With HSE06 ΔSCF on r²SCAN+rVV10 geometries, we obtain for an O atom (in H3O3Si; bonded to O and Si) of the adsorbed product of the step O-SiH3* + O3 → O-SiH2(OOOH)* (earlier: SiH3(NiPr2) binds at O-H and loses NiPr2 as HNiPr2) on α-cristobalite SiO2(101) with 4.9 single silanols per nm² (coverage 0.61 per nm²) (remark: its lab check passed, but had no case like this; the product may have lower forms) a BE(O 1s) relative to E_vac of the surface prior to adsorption (single-line experimental calibration) of 538.94 eV and an oxygen 1s core-electron binding energy shift (ΔCEBE) from the same level in the substrate of 0.98 eV.
With HSE06 ΔSCF on r²SCAN+rVV10 geometries, we obtain for a surface O atom (bonded to H and 2 Hf; donating an H bond to Br; 0.1 Å above the adsorbate-free surface's top heavy atom) beside reacted HBr (split into Br (on Hf) and H (on O)) on clean m-HfO2(001) (θ = 0.95 nm⁻²) (remark: its lab check passed, but had no case like this; the surface is metastable, as it has a lower form; other products may be lower) a BE(O 1s) relative to E_vac of the surface prior to adsorption (single-line experimental calibration) of 537.47 eV and an oxygen 1s core-electron binding energy shift (ΔCEBE) from the same level in the substrate of 1.42 eV.